DFT results

Crystal  Symmetry  Case  Theory  Defect formation energy [eV]
monoclinic Sc2InN3  C2/c  neutral Sc vacancy (V_Sc) (site 1 of 2), 36 atoms per supercell, pure elements as reference  PET-OMat-S (machine-learned potential)  8.69